First-principles data

Formula, Symmetry, Case, Functional, Remark, Result
amorphous In-Ga-Zn oxide (In:Ga:Zn = 3:1:1), -, "O atom (bonded to 1 In and 2 Ga; 3.64 Å from the defect) at interstitial H (charge +1; as a hydroxyl; nearest metals In at 2.6 Å, Zn at 2.7 Å, In at 2.7 Å, Ga at 2.7 Å and In at 2.8 Å)", HSE06 on r2SCAN geometries, such values missed their lab check; a learned potential made the glass, ¹⁷O QCC (C_Q) 6.34 MHz
gas-phase reaction MoCl5 + HOSiH2OSiH2OH → Mo(OSiH2OSiH2OH)Cl4 + HCl, -, second reactant: a molecular model of a pair of neighbouring silanols; surface modeled: silica, ωB97X-D3(BJ), -, H-O Mayer bond order (longer reacting bond in the second reactant) 0.93
"thermal ALD of RuAl on Al-terminated RuAl(100) from Ru(dmbd)(CO)3, then Al(CH3)2Cl, then H2", -, "doses: 10 Pa for 2 s then 100 Pa for 10 s then 100 Pa for 10 s, with 5 s purges, dmbd: 2,3-dimethylbutadiene", a mean-field microkinetic model on optB88-vdW//rev-vdW-DF2 (worse than guessing on published processes), "this model missed its lab check; growth from the precursor alone may be false; the model has no sink for the precursor's carbon, so any that stays limits growth; no growth of RuAl, with solid C favoured; that may be false, as this functional puts deposition too far uphill", net areal density of Al atoms added per cycle at 100 °C 0.00 atoms/nm²; net areal density of Ru atoms added per cycle at 100 °C 0.00 atoms/nm²
monoclinic HfO2, P21/c, "Cu on Hf's site, charge -1, spin 1, about C1 symmetry, nucleus: O with 1 Cu at 1.95 Å and 2 Hf at 2.05 to 2.06 Å, 1.95 Å from the atom with the most spin", DD-PBE0 on HSE06 geometries, the ground state is unsure, ¹⁷O isotropic hyperfine coupling constant -28.6 MHz; ¹⁷O anisotropic HFCC A_aniso (A∥ = A_iso + 2A_aniso) -24.5 MHz; nuclear quadrupole coupling constant of ¹⁷O -5.80 MHz; net unpaired spin inside the atomic Voronoi polyhedron 0.290 electrons
O vacancy in the vicinity of the a-InGaZnO4/a-SiO2 interface, -, at a depth of 3.1 Å in amorphous InGaZnO4 from interface 2, r2SCAN, one site in one model; shallow levels aren't counted; a lower structure may be missing, "stable charge state at the VBM of amorphous InGaZnO4 2 e; equilibrium defect charge in the n-type limit, EF = EC of amorphous InGaZnO4 0.00 e"
aqueous [Si(C3H2O4)(C3H3O4)(OH)(H2O)2], -, "octahedral, singlet, ligand bound by 3 carboxyl O, protonated at carboxyl O; ligand, in any protonation state: malonate", ωB97M-V/SMD//B3LYP-D4 with no outer waters, -, highest occupied MO energy -10.400 eV; LUMO eigenvalue (state may have diffuse character) 0.689 eV; implicit solvation energy -159.8 kJ/mol; molecular dipole moment 12.63 D
amorphous InGaZnO4 (a-InGaZnO4), -, "O atom (bonded to 1 In, 1 Ga and 1 Zn; 2.47 Å from the defect) at interstitial H (charge -1; as a hydroxyl; nearest metals Zn at 2.4 Å, Zn at 2.5 Å, In at 2.6 Å, Zn at 3.0 Å and Ga at 3.4 Å)", LAK on r2SCAN geometries, "such values missed their lab check; a learned potential made the glass; metals trap two of the electrons, and in HSE06 such forms are almost never as stable as charge +1", ¹⁷O QCC (C_Q) 4.30 MHz
isolated neutral C–Os diatomic system, -, "energies in the center-of-mass system, collision at zero impact parameter, lowest state found", scalar-relativistic CCSD(T), "not checked against measurements; less sure, as one determinant describes the pair poorly", apsis of the collision at 300 eV 0.643 Å
"Si(100)-(2×1), with one F on each dimer atom", -, "etch step (*Si)2(*SiF)Si• + F2(g) → (*Si)2(*SiF)SiF + F(g) (the dangling bond taking F from F2), 1.18 nm² cell", HSE06-D3(BJ)//r2SCAN+rVV10 with a CCSD(T) cluster correction, not checked against measurements; other bonds change too; the path was followed in a higher electronic state, "reaction energy from the separated reactants to the adsorbed products, before desorption -7.72 eV; energy of the desorbed gaseous product relative to its adsorbed state 3.53 eV"
orthorhombic Ni2Si, #62, "V_Ni–C complex, lowest-energy Ni site", r2SCAN+rVV10 on rescaled r2SCAN geometries, not checked against measurements, log10 of the vacancy concentration per host atom required to trap 50% of the C at 100 °C -6.8; log10 of the vacancy concentration per host atom required to trap 50% of the C at 400 °C -4.2; log10 of the vacancy concentration per host atom required to trap 50% of the C at 800 °C -3.0
the gas-phase dissociative ionization e⁻ + iPr → CH3CH + CH3⁺ + 2 e⁻, -, parent molecule: isopropyl radical, ωB97M-V//ωB97X-D3(BJ), not checked against measurements; a ground state's spin is unsure, reaction threshold energy from thermochemistry at 0 K 13.96 eV
solid Tm(C2H12B2N)3(thf) (C2H12B2N has SMILES [BH3-][N+]([BH3-])(C)C), -, "molecular crystal, space group P21/c, 4 formula units per primitive cell", r2SCAN+rVV10//rev-vdW-DF2, the same calculation in rev-vdW-DF2 missed its lab check on differences between like compounds, "E_sub (no ZPE or thermal corrections) 153.5 kJ/mol; molar enthalpy of sublimation at T = 298 K, taken as the electronic sublimation energy minus 2RT 148.5 kJ/mol"
Ru deposition via RuO4(g) + 4/5 Si2H6(g) → Ru(s) + 8/5 SiO(g) + 12/5 H2O(g), -, -, CCSD(T) with measured sublimation enthalpies, -, enthalpy of reaction at 298 K -6.10 eV
"amorphous Si2N2O slab bearing NH2 (1.7 nm⁻²), OH (3.4 nm⁻²) and NH (3.4 nm⁻²)", -, "reaction N-H* + Ge2H6 → N-GeH2(GeH3)* + H2, 1.18 nm² periodic slab, gas held at 10 Pa", transition-state theory on HSE06-D3(BJ)//r2SCAN+rVV10, r2SCAN+rVV10 missed its lab check on sticking probabilities; its edge-sharing tetrahedra may be unusually reactive; one patch of a glass that a learned potential made; the slab has a lower form; with estimated vibrations, log10[k(250 °C)/s⁻¹] for the adsorbed precursor state reacting -6.3
RhH(PF3)3* fragmentation step giving RhH(PF3)2* + PF3* on a RhAl(110) slab with an Al/Rh mixed termination, -, -, harmonic transition-state theory on r2SCAN+rVV10//rev-vdW-DF2, the same calculation in rev-vdW-DF2 missed its lab check on barriers, "log10 of the rate constant of the forward reaction in s⁻¹ at 200 °C 3.4; log10 of the rate constant of the forward reaction in s⁻¹ at 300 °C 5.1; log10 of the rate constant of the forward reaction in s⁻¹ at 400 °C 6.3; log10 of the site-normalized backward rate constant in s⁻¹ at unit coverages, 300 °C -1.6"
amorphous InGaZnO_x (In/Ga/Zn molar ratio 3/1/2), -, "O atom (neighbours Zn at 1.94 Å (which has 4 O), In at 2.16 Å (7 O), In at 2.20 Å (6 O), In at 2.20 Å (7 O); 3.12 Å from the defect) at an O vacancy holding one H (charge +1; as H on metal; the missing O was bonded to 2 In, 1 Ga and 1 Zn; nearest metals Zn at 1.8 Å, In at 2.0 Å, In at 2.1 Å, Ga at 2.8 Å and Ga at 3.5 Å)", HSE06 on r2SCAN geometries, such values missed their lab check; a learned potential made the glass, ¹⁷O QCC (C_Q) 1.24 MHz; EFG tensor asymmetry 0.35
free-standing α-PbO2-type (Pbcn) TiO2(001) slab with 3 cation layers, -, "clean slab, indexed to a 4.5 × 5.5 × 4.9 Å bulk cell", PBEsol on r2SCAN+rVV10 geometries, not checked against measurements, surface formation energy (mean of both faces) 1.33 J m-2; magnitude of the vacuum-level step across the film 0.00 eV
T-phase (P4mm) PbTiO3 (001) layer between two grounded Pt (001) contacts, -, "PbO-terminated film of 17 cation planes under -2% biaxial strain, fcc Pt electrodes coherently strained to the film, sharp interfaces, monodomain", HSE06 band edges on the r2SCAN+rVV10 line-up, this method missed its lab check, n-type Schottky barrier with polarisation pointing away from the interface 2.05 eV; conduction-band offset from the electrode Fermi level (P toward the interface) 1.40 eV; Φp (P pointing away from the interface) 0.94 eV; p-type SBH (polarization into the interface) 1.60 eV
gaseous C2H2N3 (SMILES C1=NC=N[N]1), -, -, ωB97M-V//ωB97X-D3(BJ), not checked against measurements, adiabatic electron affinity EA_ad 3.32 eV
amorphous Al2O3 with 7.2 OH/nm², -, "reaction O-H* + SiMe(NMe2)3 → O-SiMe(NMe2)2* + HNMe2 (SiMe(NMe2)3 = tris(dimethylamino)(methyl)silane), 1.11 nm² periodic slab, gas held at 10 Pa", transition-state theory on r2SCAN+rVV10, this method missed its lab check on sticking probabilities; a higher saddle may lie on the way; one patch of a glass that a learned potential made; the slab has a lower form, "log10 of the net turnover frequency in s⁻¹ at 150 °C, neglecting competing reactions -2.2; log10 of the net turnover frequency in s⁻¹ at 250 °C, neglecting competing reactions -2.8; log10 of the net turnover frequency in s⁻¹ at 350 °C, neglecting competing reactions -3.3; log10 of the net turnover frequency in s⁻¹ at 450 °C, neglecting competing reactions -3.6"
cubic C, #227, "(C(i) + N(C)) complex, energetically preferred configuration in each charge state", DD-r2SCAN, -, "relaxation volume of the defect with charge +1, electron chemical potential at the VBM 9.8 Å³; defect relaxation volume in charge state +1 at EF = E_CBM 10.6 Å³; biaxial strain coefficient of the defect formation energy ((001) plane, tensile positive), lowest value over all orientations, charge state +1, Fermi energy at the valence-band edge -732 meV/%; biaxial strain coefficient of the defect formation energy ((001) plane, tensile positive), highest value over all orientations, charge state +1, Fermi energy at the valence-band edge -161 meV/%; dE_f/dε for uniaxial stress ∥ [110] (ε > 0 in tension, q = +1, EF = E_VBM, min. over orientations) -362 meV/%; maximum strain derivative of the defect formation energy over orientations, uniaxial tension along [110], charge state +1, Fermi level at the VBM -61 meV/%"
amorphous ternary oxide containing indium and gallium in a mole ratio of 3 to 1, -, "Ga atom (bonded to 6 O; to 5 O without the defect; 2.63 Å from the defect) at interstitial H (charge -1; as a hydroxyl; nearest metals In at 2.6 Å, Ga at 2.6 Å, In at 2.8 Å, In at 2.8 Å and In at 3.1 Å)", r2SCAN, "such values missed their lab check; a learned potential made the glass; it may ionize in a larger cell; metals trap two of the electrons, and in HSE06 such forms are almost never as stable as charge +1; includes a lasting rearrangement of the glass", ⁷¹Ga C_Q 12.7 MHz; EFG tensor asymmetry 0.19
h-BN, #194, Cr(i) defect, HSE06, -, "r_min(Cr–N), charge state q = +2 2.20 Å; r_min(Cr–N), charge state q = +1 2.18 Å; r_min(Cr–N), charge state q = 0 2.20 Å; r_min(Cr–B), charge state q = -1 2.15 Å"
gas-phase dissociative electron attachment e⁻ + Sb2 → Sb⁻ + Sb, -, parent molecule: diantimony, CCSD(T)//ωB97X-D3(BJ), not checked against measurements, reaction threshold energy from thermochemistry at 0 K 1.62 eV